Computed values

amorphous GaZnO_x (Ga/Zn = 1/2), Zn atom (neighbours O at 1.79, 1.84 and 1.98 Å; nearest metal Zn at 2.79 Å; 2.36 Å from the defect) at an O vacancy (charge +2; the missing O was bonded to 4 Zn; nearest metals Zn at 2.4 Å, Zn at 2.5 Å, Zn at 2.7 Å, Zn at 2.8 Å and Zn at 3.2 Å) by r2SCAN (remark: not checked against measurements; a learned potential made the glass; without the cell's charged background, about 0.2 eV higher per unit of positive charge; with the core hole its sign may differ) => initial-state Zn 1s binding-energy shift (relative to its element's mean in the defect-free film) 1.22 eV, initial-state Zn 1s binding-energy shift (relative to the same atom without the defect) 1.19 eV
amorphous GaZnO_x (Ga/Zn = 2/1), Zn atom (bonded to 5 O; to 4 O without the defect; 2.64 Å from the defect) at interstitial H (charge +1; as a hydroxyl; nearest metals Zn at 2.4 Å, Ga at 2.4 Å, Ga at 2.5 Å, Zn at 2.6 Å and Ga at 2.7 Å) by r2SCAN (remark: not checked against measurements; a learned potential made the glass; without the cell's charged background, about 0.2 eV higher per unit of positive charge; with the core hole its sign may differ) => initial-state Zn 1s binding-energy shift (relative to its element's mean in the defect-free film) -0.07 eV, initial-state Zn 1s binding-energy shift (relative to the same atom without the defect) 0.47 eV